First-principles data

We ran GGA-PBE on rhombohedral Ba3 Gd2 O9 Sc2 in R3 and found that its largest atomic moment is 6.75 μB and its magnetisation is 0.00 T.